First-principles data

With r2SCAN+rVV10, we obtain for TaRb2Cl6 [I4/mmm] an electron mass m* in the basal (ab) plane of 2.3 mₑ and an electron effective mass along [001] of 1.3 mₑ.
Calculations on Ni4Co2La3 [C2/m] with r²SCAN yield a C44 of 26.3 GPa, a C55 of 33.9 GPa, a C66 of 26.3 GPa, a C15 of -1.6 GPa, a C25 of -14.9 GPa and a C35 of -4.2 GPa.